DFT results

formula  system  functional  remark  activation barrier (from the adsorbed state) [eV]  transition-state energy (relative to the separated reactants) [eV]  reverse barrier [eV]  overall barrier (largest rise from any state to a later one) [eV]
otherwise H-passivated Ge(110) surface  reaction Ga(C2H5)3(g) → Ga(C2H5)2* + C2H5* (dissociative adsorption) at two bonded surface atoms (bare Ge and bare Ge), 1.36 nm² surface cell  HSE06-D3(BJ)//r2SCAN+rVV10 with a ωB97M-V cluster correction  r2SCAN+rVV10 missed its lab check on barriers; a lower path may exist  0.25  -0.60  1.70  0.25